{"compound": "beta-gallia", "system": "Rh atom occupying a Ga lattice site (Rh_{Ga}), charge +1, spin 1/2, on the Ga site with 6 O at a mean 2.00 Å, about Cs symmetry, nucleus: Ga with 6 O at 1.92 to 2.10 Å, 3.08 Å from the atom with the most spin, mean of 2 alike", "method": "PBEsol on HSE06 geometries", "⁶⁹Ga quadrupolar coupling constant CQ [MHz]": 12.1, "spin density integrated over the atom's Voronoi cell [electrons]": -0.001}
{"compound": "wurtzite gallium mononitride", "space_group": "#186", "system": "As atom occupying a N lattice site complexed with a Mn atom occupying a Ga lattice site (As_{N}–Mn_{Ga}), charge -1, spin 5/2, about C3v symmetry, nucleus: Ga with 4 N at 1.90 to 1.96 Å, 3.23 Å from the atom with the most spin, mean of 6 alike", "method": "DD-PBE0 on HSE06 geometries", "⁶⁹Ga quadrupolar coupling constant CQ [MHz]": -15.5, "spin density integrated over the atom's Voronoi cell [electrons]": 0.010}